First-principles data

Within hybrid DFT (HSE06), Gd<sub>Al</sub> in alpha-Al<sub>2</sub>O<sub>3</sub> (R-3c) (uncharged) is found to have a distance from Gd to O (the 3 nearest O) of 2.06 Å, a stretching force constant between Gd and O (the 3 nearest O) of 16.6 eV/Å², a distance from Gd to O (the 4th to 6th nearest O) of 2.33 Å and a stretching force constant between Gd and O (the 4th to 6th nearest O) of 3.2 eV/Å².